Simulation summary

| compound | symmetry | method | result |
|---|---|---|---|
| C3H6N4O3 | C2/c | r²SCAN+rVV10 | number of electrons in occupied 2p states per N atom 4.1; centroid of the occupied N 2p PDOS (E_VBM = 0) -5.09 eV |
| caesium permanganate | Pnma, no. 62 | DFT (r2SCAN) | hole effective mass along [010] 8.7 m0; c-axis hole effective mass 14 m0 |
| mullite-type Bi2Fe4O9 | - | r²SCAN+U | C44 54.4 GPa; C55 39.3 GPa; C66 63.5 GPa |
| BaPtIn2Sn | I4mm, no. 107 | DFT (r2SCAN) | bare plasma frequency ωpl 4.89 eV; rms Fermi velocity ⟨v_F²⟩^(1/2) 7.61 ×10⁵ m/s; product of resistivity and mean free path 16.1 ×10⁻¹⁶ Ω m²; ħω_p,min 4.68 eV; maximum plasma frequency 4.99 eV; resistivity × MFP along the best axis 15.0 ×10⁻¹⁶ Ω m² |
| Sc4Ag2ZnIn | R-3m, no. 166 | DFT (r2SCAN) | mean Sc Bader volume 12.5 Å³; mean Ag Bader volume 27.9 Å³; mean Zn Bader volume 26.0 Å³; mean In Bader volume 30.5 Å³ |
| BaAuInAl2 | I4mm, no. 107 | DFT (r2SCAN) | C11 113 GPa; C12 19.7 GPa; C13 47.3 GPa; C33 85.7 GPa; C44 41.3 GPa; C66 28.3 GPa |
| SrCoIn4 | Pmma | DFT (r2SCAN) | C44 44.0 GPa; C55 30.5 GPa; C66 43.6 GPa |
| AgMgGaSe3 | Cm, no. 8 | r²SCAN+rVV10 | Vzz at the Ga nucleus -5.02 ×10²¹ V/m²; asymmetry parameter of the electric field gradient at Ga 0.27; modulus of the gallium nuclear quadrupole coupling e²Qq/h 20.8 MHz; highest-frequency Ga NQR line 10.5 MHz |
| K3In(IO3)6 | P-1 | DFT (r2SCAN) | E_hull 0.0 meV atom⁻¹; cohesive energy per atom 3.11 eV per atom; density 4.54 g/cc; energy of formation including the spin-orbit interaction -0.824 eV per atom |
| LaNi2PtB | Imma, no. 74 | DFT (r2SCAN) | volume-specific absorption cross-section σ_abs/V of a small sphere in H₂O (400–700 nm) 17 μm²/μm³; volume-specific absorption cross-section σ_abs/V of a small sphere in H₂O (700–1350 nm) 4.6 μm²/μm³ |
| BaZn12 | I4/mmm, no. 139 | DFT (r2SCAN) | wavelength of the dip in R(λ) 700 nm; reflectance at the dip minimum 72 % |
| CaPb2SnCl8 | P2/m, no. 10 | r²SCAN+rVV10 | hole effective mass along [010] 0.82 m0; hole mass 9° off [101] 1.1 m0; hole mass 10° off [10−1] 3.5 m0 |